- titanium trialuminide (I4/mmm, no. 139), beryllium diffusing by the vacancy mechanism, substitutional on the Al site, paired with an Al vacancy, chemical potentials limited by the elemental phases or spontaneous vacancy formation, competing compounds neglected: RPBE on r2SCAN geometries (remark: the same calculation in r2SCAN missed its lab check; diffusion in real samples may be far faster) activation energy of diffusion with equilibrium vacancies, Ti-rich 2.78 eV, activation energy of diffusion with equilibrium vacancies, Al-rich 3.29 eV
- non-crystalline In-Ga oxide of metal composition In:Ga = 3:1, O atom (bonded to 4 In; 2.83 Å from the defect) at an O vacancy (charge 0; the missing O was bonded to 3 In and 1 Ga; nearest metals In at 1.8 Å, In at 2.0 Å, Ga at 2.1 Å, In at 2.7 Å and Ga at 3.7 Å): r2SCAN meta-GGA (remark: not checked against measurements; a learned potential made the glass; it may ionize in a larger cell; with the core hole its sign may differ) O 1s XPS binding energy shift (initial-state approximation) referenced to the mean of all O sites in the defect-free film 0.12 eV, initial-state O 1s core-level shift (CLS) from the same atom's binding energy in the pristine structure -0.16 eV
- amorphous multicomponent oxide with In, Ga and Zn cations in a mole ratio of 1:2:1, O atom (bonded to 1 In, 2 Ga and 1 Zn; 2.62 Å from the defect) at an O vacancy with two H 2.2 and 4.7 Å away (charge +2; as one H on metal and a hydroxyl; the missing O was bonded to 2 In, 1 Ga and 1 Zn; the metals nearest to the vacant site are Zn at 2.0 Å, Ga at 2.1 Å, In at 2.5 Å, In at 2.9 Å and Ga at 3.2 Å): LAK on r2SCAN geometries (remark: such values missed their lab check; a learned potential made the glass) ¹⁷O C_Q 2.83 MHz
- monoclinic ZrO2 (P21/c), F on O's site next to Y on Zr's site, charge +1, spin 1/2, on the O site with 3 Zr at a mean 2.09 Å, about C1 symmetry, nucleus: Zr with 7 O at 2.07 to 2.19 Å, 2.16 Å from the atom with the most spin: DD-PBE0 on HSE06 geometries ⁹¹Zr quadrupole coupling constant C_Q -20.6 MHz, site spin magnetisation (Voronoi-cell integration) -0.018 electrons
- CH3C(O)2CHC(CH)O on Ir(100): RPBE//rev-vdW-DF2 (remark: the same calculation in rev-vdW-DF2 missed its lab check) ΔE_form with CH4, H2O and H2 gases as the energy reference 7.67 eV
- luzonite Ga3AlAs4 (P-43m), Pt on Al's site, an ordered alloy: r2SCAN meta-GGA (remark: the spin is unsure) number of unpaired spins in charge state +2 1, number of unpaired spins in charge state -2 1, local magnetic moment on the Pt atom in charge state +2, within its PAW sphere 0.23 μB, local magnetic moment on the Pt atom in charge state -2, within its PAW sphere 0.34 μB
- non-crystalline In-Zn oxide of metal composition In:Zn = 1:2, O atom (bonded to 2 In and 2 Zn; 2.75 Å from the defect) at interstitial H (charge -1; as H on metal; nearest metals Zn at 1.6 Å, Zn at 1.9 Å, In at 2.2 Å, Zn at 3.0 Å and In at 3.4 Å): r2SCAN meta-GGA (remark: such values missed their lab check; a learned potential made the glass; usually not the lowest form at this charge; the sign means little, as η is near 1) ¹⁷O C_Q -1.44 MHz, asymmetry η_Q of the quadrupole coupling tensor 0.98
- gas-phase abstraction Rh(EtCp)(cod) + OH → Rh(cyclo[CH2CH2CHCHCH2CHCHCH])(EtCp) + H2O, cod: 1,5-cyclooctadiene: transition-state theory with Eckart tunneling on PW6B95-D3(BJ)//ωB97X-D3(BJ) (remark: not checked against measurements) decadic logarithm of the reaction rate constant in cm³ per molecule per second at 100 °C in the high-pressure limit -12.6, decadic logarithm of the reaction rate constant in cm³ per molecule per second at 200 °C in the high-pressure limit -12.6, decadic logarithm of the reaction rate constant in cm³ per molecule per second at 300 °C in the high-pressure limit -12.7, decadic logarithm of the reaction rate constant in cm³ per molecule per second at 400 °C in the high-pressure limit -12.6
- Al2O3/GaN(0001) interface, Ga atom (bonded to 4 N at 1.90 to 1.96 Å; 4.0 Å from the defect's centre; 3.5 Å into the GaN from the interface at the Ga face (0001) of GaN) at interstitial H (charge -1; 0.1 Å into the amorphous Al2O3 from the interface at the Ga face (0001) of GaN) in a stack: HSE06 ΔSCF (remark: atoms' shifts narrowly missed their lab check; one small model of the interface; the glass has partly ordered) Ga 2p binding energy shift referenced to the average in the interior of defect-free GaN -0.54 eV
- surface reaction CH2CHCH2* → CH2CCH2* + H* on nickel-terminated δ-Ni2Si(100) (axes b < a < c) precovered with 1.9 chlorine atoms/nm², surface cell area 1.05 nm²: RPBE//rev-vdW-DF2 activation energy from the adsorbed reactant 1.40 eV, transition-state destabilization relative to the clean surface, both energies referenced to the gas (positive = less stable) 0.07 eV
- bare Ag(111), ordered monolayer of the carboxylic acid C12H24O3 (R-COOH → RCOO* + ½ H2, R = 11-hydroxyundecyl): r2SCAN+rVV10 on rev-vdW-DF2 geometries (remark: not checked against measurements; a small difference, which magnifies errors) reaction energy ΔE_r per molecule inserted into the monolayer (from 3.97 to 4.63 molecules/nm², negative if downhill) -1.2 eV, reaction energy ΔE_r per molecule inserted into the monolayer (from 4.63 to 5.56 molecules/nm², negative if downhill) -2.2 eV
- Ia-3 In2O3 with 9.5×10²⁰ Mo atoms/cm³ occupying 3.12% of the In positions, ordered array of neutral impurities, 6 nearest-neighbor O, pure host's r2SCAN lattice, local symmetry -3, spin-orbit coupling neglected: TASK on r2SCAN geometries (remark: not checked against measurements; another form is close in energy, and other methods may prefer it) doped-to-undoped conduction band velocity ratio at the filling level for one electron per dopant, corrected for supercell band folding 0.98, spectral weight retained by the unfolded CB at the energy that one electron per dopant would fill it to 97 %, Mo character of the conduction band at the Fermi level corresponding to one electron per dopant 1.1 %, projection of the pristine host conduction band onto the atom the dopant replaces, at the Fermi energy assuming one electron per dopant 1.7 %
- CH3CH2CH2CH2(a) → CH3CH2CHCH2(a) + H(a) on the Rh(100) facet: RPBE//rev-vdW-DF2 (remark: not checked against measurements) reaction energy with each species adsorbed separately -0.24 eV
- Ge-doped zinc-blende ZnO (4.17% of cation sites) with 4.17% compensating cation vacancies, unstressed, disorder represented by a single Zn44Ge2O48 quasirandom cell: r2SCAN+rVV10 (remark: not checked against measurements) ΔE vs. wurtzite (B4) 20.6 meV per formula unit
- OsAl (Pm-3m, no. 221), Fe dissolved, chemical potentials bounded by the elemental phases or spontaneous vacancy formation, competing compounds not considered: optB86b-vdW on r2SCAN geometries (remark: the same calculation in r2SCAN missed its lab check) equilibrium E_a for Al-vacancy-assisted diffusion from the ground-state site, Os-rich 6.31 eV, equilibrium E_a for Al-vacancy-assisted diffusion from the ground-state site, Al-rich 8.43 eV
- an O vacancy near the interface of HfO2/SiO2 on Si0.75Ge0.25(001) strained to Si, 2.6 Å into the amorphous SiO2 from interface 1, the upper (001) face of Si0.75Ge0.25 against SiO2, total charge 0, reaction: among the atoms of Si-Si + H2O, a step that breaks Si-H and O-H and forms Si-H and O-H: HISS (remark: one path at one site in one model; not checked against measurements) initial-state energy relative to the isolated neutral site and gas-phase H2O -2.96 eV, final-state energy relative to the isolated neutral site and gas-phase H2O -2.97 eV
- diamond cubic Si (Fd-3m), C on Si's site next to In on Si's site, charge 0, spin 1/2, about Cs symmetry, nucleus: Si with 3 Si at 2.32 to 2.34 Å and 1 In at 2.61 Å, with the most spin, mean of 2 alike: r2SCAN on HSE06 geometries (remark: the cell is far too small for this state) site spin magnetisation (Voronoi-cell integration) 0.067 electrons
- amorphous multicomponent oxide with In, Ga and Zn cations in a mole ratio of 2:1:3, In atom (bonded to 5 O at 2.07 to 2.25 Å), quenched structure 5, no defects: LAK on r2SCAN geometries (remark: such values missed their lab check, which had only other elements; a learned potential made the glass) C_Q (e²qQ/h) of ¹¹⁵In 228 MHz
- gallium mononitride (P6_3mc, no. 186), cleavage along a (10-10) plane doped with B at Ga sites, wurtzite (B4), planar density of B: 1.51 at./nm² (1 per 4 planar primitive cells), electrically neutral cell, cut through the 1.84 Å interlayer gap, termination: Ga and N on both sides, B on the relaxed post-cleavage surface: r2SCAN meta-GGA B Bader charge 2.18 e, d_min(B-N) 1.41 angstrom, height h_B above the highest host surface atom -0.55 angstrom
- SiMe3(NMe2) adsorbed on GaAs(100)-(2×2), ending in As-S pairs, molecular adsorbate, areal density 0.78 nm⁻²: RPBE-D3//r2SCAN+rVV10 (remark: not checked against measurements) adsorption energy E_ads (negative = exothermic) -0.65 eV
- unpassivated β-Si3N4 (10-10) surface, etch step COF2(g) → COF (on 1 N) + F (on 1 Si) (COF2 breaking its C-F bond), 1.32 nm² surface cell: r2SCAN+rVV10 scissile F–C bond length in the transition structure 1.59 angstrom
- layered Ruddlesden-Popper perovskite Ba4Ti3O10, biaxially strained (001) film (0%), Fmm2 phase: DFT (PBEsol) (remark: not checked against measurements) elastic strain energy relative to the stress-free state 0.3 meV per formula unit, in-plane stress (σ_xx + σ_yy)/2 (tensile positive) 0.0 GPa
- Hf-for-Cu substitution in amorphous Cu50Ta50, averaged over the different sites: RPBE on r2SCAN geometries (remark: the same calculation in r2SCAN missed its lab check; a learned potential made the glass; only 1 site gave a value; sites were chosen for an easy hop of the host's atom) activation energy of the vacancy hop relative to that of Cu itself (difference in barriers minus vacancy binding) -0.60 eV
- bulk SiGe (F-43m) in which 1.56% of the silicon sites are occupied by vanadium (impurity density 3.7×10²⁰ cm⁻³), ordered alloy, neutral dopants in a periodic supercell, undoped r2SCAN lattice parameters, without SOC: TASK on r2SCAN geometries (remark: not checked against measurements) number of free holes contributed by each dopant atom 1
- boron nitride (F-43m, no. 216), interstitial hydrogen next to a substitutional carbon impurity at the nitrogen site, charge -1, spin 1/2, about Cs symmetry, nucleus: B with 1 C at 1.56 Å and 3 N at 1.58 to 1.59 Å, 2.16 Å from the atom with the most spin: HSE06 hybrid DFT (remark: this charge is never the stable one; in a test radical the isotropic part was over 25% off the all-electron value) smallest-magnitude ¹¹B A-tensor principal component 24.1 MHz, boron-11 HFC principal value (second largest in magnitude) 25.3 MHz, boron-11 HFC principal value (largest in magnitude) 30.3 MHz, part of the ¹¹B hyperfine constant a_iso due to core-electron spin polarization -0.63 MHz
- amorphous Y2O3 network, one H2 molecule, at one cell's bottleneck, in a ring of 5 Y and 5 O atoms, centred 1.3 Å from the nearest atom of the undisturbed glass, closest contact H to O 1.81 Å: r2SCAN+rVV10 (remark: a learned potential made the glass; bonds of the glass change; for the intact gas, which may also react with the glass) hopping distance for the barrier crossing 4.9 angstrom, max. net displacement of a matrix atom in the diffusion jump 0.3 angstrom, hopping barrier for that one jump from its shallower minimum, using coarser settings 1.32 eV, saddle-point energy of that single hop relative to its lower-energy endpoint (lower-precision settings) 1.55 eV
- beta-gallia (C2/m, no. 12), substitutional lithium impurity at the gallium site next to a substitutional iron impurity at the gallium site, charge 0, spin 5/2, on the Ga site with 4 O at a mean 1.84 Å and the Ga site with 6 O at a mean 2.00 Å, about C1 symmetry, nucleus: Li with 4 O at 1.81 to 2.00 Å, part of the defect, 3.27 Å from the atom with the most spin: PBEsol on HSE06 geometries (remark: not a gapped ground state in this method) a_iso(⁷Li) -0.13 MHz, lithium-7 axial hyperfine parameter (A∥ − a_iso)/2 -0.48 MHz, quadrupole coupling constant χ(⁷Li) 0.14 MHz, site spin magnetisation (Voronoi-cell integration) 0.002 electrons
- gaseous VCl3(OtBu), name: (tert-butoxo)trichlorovanadium: ωB97X-D3(BJ) charge on the V atom from Hirshfeld population analysis (HPA) 0.40 e, min. signed Hirshfeld charge on one Cl atom -0.16 e, most positive stockholder (Hirshfeld) charge of any Cl atom -0.12 e, t-butoxide ligand charge (Hirshfeld) 0.04 e, Hirshfeld spin population on the V atom 0.92, minimum Hirshfeld atomic spin population ρ_s(Cl) 0.00
- Si0.75Ge0.25(001)/SiO2 interface with Si0.75Ge0.25 pseudomorphically strained to Si, Si dangling bond (backed by two Si and one Ge, a model of the Pb1 centre) near the interface, 1.0 Å into the Si0.75Ge0.25 from interface 1, total charge 0, reaction: Si-Cl + H2O → Si-OH + HCl: r2SCAN + harmonic transition-state theory (remark: one path at one site in one model; an end point may not be fully relaxed; only H's modes are counted, with one too many at the saddle; no tunnelling; not checked against measurements) ratio of forward rate constants for H and D, k_f(H)/k_f(D), at 125 °C 1.0, ratio of forward rate constants for H and D, k_f(H)/k_f(D), at 400 °C 1.0, reverse H/D kinetic isotope effect at 125 °C 0.4, reverse H/D kinetic isotope effect at 400 °C 0.6
- anatase titanium(IV) oxide, substitutional nitrogen impurity at the oxygen site next to a substitutional fluorine impurity at the oxygen site, charge +1, spin 1/2, about Cs symmetry, nucleus: O with 3 Ti at 1.81 to 2.06 Å, 2.55 Å from the atom with the most spin: HSE06 hybrid DFT (remark: this charge is never the stable one) ¹⁷O HFC principal value A_ii (lowest in magnitude) -0.82 MHz, ¹⁷O principal hyperfine coupling constant (middle by magnitude) 0.99 MHz, ¹⁷O HFC principal value A_ii (greatest in magnitude) -4.60 MHz, core-polarization contribution to the ¹⁷O isotropic hyperfine coupling constant 1.69 MHz
- InGaZnO4 (R3m) with P on 11.1% of the In sites (1.4×10²¹ cm⁻³), crystal with Ga and Zn in separate layers, periodic array of neutral dopants, at the undoped r2SCAN lattice, site symmetry m, no spin-orbit coupling: TASK on r2SCAN geometries (remark: not checked against measurements; another form is close in energy, and other methods may prefer it) computed mean energy of the in-gap dopant band (VBM = 0) 1.27 eV, computed lower edge of the impurity band (IB) in the bandgap relative to E_V 1.11 eV, computed in-gap impurity band top (VBM = 0) 1.32 eV, in-gap impurity band (IB) occupancy 100 %, in-gap IB weight on P 35 %, degree of localisation of the in-gap impurity band on the atoms neighbouring P 52 %
- free-standing TiO2(110) thin film (rutile, P42/mnm, 6 cation layers), 2×1 lateral cell (38 Å²), no adsorbates, 1 substitutional La at Ti sites and 1 H_i, dopants in cation layer 1 from the surface: one-shot HSE06 on r2SCAN+rVV10 orbitals and geometries (remark: the same calculation in r2SCAN+rVV10 missed its lab check) seg. energy w.r.t. mid-film (negative means favorable) -1.515 eV per La